Computed values

Co₃MoSi₅ [P3m1, No. 156] / HISS / DOS near E_F (about ±0.2 eV) 0.147 states/eV per atom
B20 cobalt monosilicide, Be_Si center, with 12.5% beryllium / SOGGA (remark: doubtful: the moment doesn't fit the electron count, so bands are partly filled on this k-mesh) / total spin moment per cell 1.693 μB / maximum local spin moment 0.246 μB
Ga₂CuZnEu [I2₁2₁2₁, No. 24] / HSE (remark: doubtful: it includes the strain energy of another functional's geometry) / formation energy referenced to the P4/nmm phases of EuCu₂Ga₂ and EuZn₂Ga₂ -0.298 meV/atom
InIr₂Zr [I4/mmm, No. 139], Sn_In center, site fraction 1/8 / GGA-PBEsol / DOS near E_F (about ±0.4 eV) 0.272 states/eV per atom